DFT results

DD-PBE0 on HSE06 geometries predicts that a Sc dopant on a Hf site next to a Si dopant on a Hf site (Sc_{Hf}–Si_{Hf}) in hafnium oxide (HfO2) (Pca21) (charge 0, spin 1/2, about C1 symmetry, nucleus: Hf with 7 O at 2.05 to 2.37 Å, 3.57 Å from the atom with the most spin) (remark: a lower, rearranged state exists; the electron may be partly the host's own; the isotropic part lacks core polarization) has an isotropic ¹⁷⁷Hf hyperfine coupling a of -4.18 MHz and an axial ¹⁷⁷Hf hyperfine coupling b (A∥ = a + 2b) of 0.13 MHz.